DFT results

| Compound | Space group | Functional | Result |
|---|---|---|---|
| MgHf2Pd9 intermetallic | P4/mmm | r2SCAN | DOS at E_F with SOC 0.42 per eV per atom |
| ordered Ba0.75Sr0.25Au | Im-3m | r2SCAN | DOS at E_F with SOC 0.73 per eV per atom |
| sodium copper manganese iodide Na2CuMnI6 | R3 | r2SCAN+U+rVV10 | DOS at E_F with SOC 0.66 per eV per atom |
| Sc3RhIr2Sn3 intermetallic | P-62m | r2SCAN | DOS at E_F with SOC 0.48 per eV per atom |
| Mg2PtAl3 intermetallic | P63/mmc | r2SCAN | DOS at E_F with SOC 0.27 per eV per atom; cohesive energy E_c including the spin-orbit interaction 3.76 eV atom⁻¹ |
| TiPt2Al2 intermetallic | Pmmn | r2SCAN | DOS at E_F with SOC 0.51 per eV per atom; cohesive energy E_c including the spin-orbit interaction 5.40 eV atom⁻¹ |
| Hf2ZrNb intermetallic | P4/mmm | r2SCAN | DOS at E_F with SOC 1.45 per eV per atom; cohesive energy E_c including the spin-orbit interaction 5.89 eV atom⁻¹ |
| cerium cobalt antimonide CeCoSb3 | Pbcm | r2SCAN | DOS at E_F with SOC 0.58 per eV per atom |
| Nb5RhIr4 intermetallic | P4/mmm | r2SCAN | DOS at E_F with SOC 0.79 per eV per atom; cohesive energy E_c including the spin-orbit interaction 6.82 eV atom⁻¹ |
| Pd12CuSn3 intermetallic | P4/mmm | r2SCAN | DOS at E_F with SOC 0.75 per eV per atom |
| yttrium iron iridium phosphide Y2FeIr4P3 | P-4m2 | r2SCAN | DOS at E_F with SOC 0.22 per eV per atom; cohesive energy E_c including the spin-orbit interaction 5.85 eV atom⁻¹ |
| Hf3GeN | Cmcm | r2SCAN | DOS at E_F with SOC 0.40 per eV per atom |
| ytterbium zirconium sulfide YbZr4S8 | R-3m | r2SCAN | DOS at E_F with SOC 0.44 per eV per atom |
| MoIr3Al2 intermetallic | P4/mmm | r2SCAN | DOS at E_F with SOC 0.19 per eV per atom |
| Y2Au3Zn9 intermetallic | Cmcm | r2SCAN | DOS at E_F with SOC 0.41 per eV per atom |
| CaPd12Bi3 intermetallic | P4/mmm | r2SCAN | DOS at E_F with SOC 0.36 per eV per atom |